One impact of a neutral 4 eV Xe atom on bare Pt(111) slab (incident at 45° from the normal, on a line that passes 1.31 Å from Pt at the top and 1.61 Å from Pt at the top, slab at 0 K, depths below the host's highest atom, negative above it) was studied in r2SCAN molecular dynamics (remark: one trajectory, not a mean), where its distance from the projectile to the nearest atom at 161 fs equals 2.47 Å, its distance from the projectile to the nearest atom at 173 fs equals 2.48 Å, its distance from the projectile to the nearest atom at 245 fs equals 3.28 Å, its distance from the projectile to the nearest atom at 305 fs equals 3.58 Å, its distance from the projectile to the nearest atom at 335 fs equals 3.86 Å and its distance from the projectile to the nearest atom at 407 fs equals 4.81 Å.
Within r2SCAN molecular dynamics, one impact of a neutral 35 eV Ar atom on bare Si(100) p(2x2) slab with tilted dimers (incident along the normal, on a line that passes 1.79 Å from Si at the top and 0.84 Å from Si 1.4 Å below the top, slab at 0 K, depths below the host's highest atom, negative above it) (remark: one trajectory, not a mean) is found to have a distance from the projectile to the nearest atom at 1 fs of 3.77 Å, a distance from the projectile to the nearest atom at 6 fs of 3.21 Å, a distance from the projectile to the nearest atom at 11 fs of 2.70 Å, a distance from the projectile to the nearest atom at 16.1 fs of 2.29 Å, a distance from the projectile to the nearest atom at 21.3 fs of 2.04 Å and a distance from the projectile to the nearest atom at 26.9 fs of 1.82 Å.
Within r2SCAN molecular dynamics, one impact of a neutral 50 eV Ar atom on bare W(110) slab (incident along the normal, aimed at a point 0.1 Å from the highest W atom, on a line that passes 0.10 Å from W at the top and 1.48 Å from W 2.1 Å below the top, slab at 0 K, depths below the host's highest atom, negative above it) (remark: one trajectory, not a mean) is found to have a distance from the projectile to the nearest atom at 0.8 fs of 4.27 Å, a distance from the projectile to the nearest atom at 5 fs of 3.62 Å, a distance from the projectile to the nearest atom at 9.2 fs of 2.97 Å, a distance from the projectile to the nearest atom at 13.4 fs of 2.32 Å, a distance from the projectile to the nearest atom at 17.7 fs of 1.68 Å and a distance from the projectile to the nearest atom at 21.8 fs of 1.33 Å.
Within r2SCAN molecular dynamics, one impact of a neutral 56 eV Ar atom on graphite (0001) substrate (incident along the normal, aimed at a point 0.1 Å from the middle of the widest gap between the top atoms, on a line that passes 1.32 Å from C at the top and 1.36 Å from C at the top, slab at 0 K, depths below the host's highest atom, negative above it) (remark: one trajectory, not a mean) is found to have a distance from the projectile to the nearest atom at 0.8 fs of 3.43 Å, a distance from the projectile to the nearest atom at 4.7 fs of 2.85 Å, a distance from the projectile to the nearest atom at 8.7 fs of 2.30 Å, a distance from the projectile to the nearest atom at 13 fs of 1.86 Å, a distance from the projectile to the nearest atom at 15 fs of 1.75 Å and a distance from the projectile to the nearest atom at 20 fs of 1.71 Å.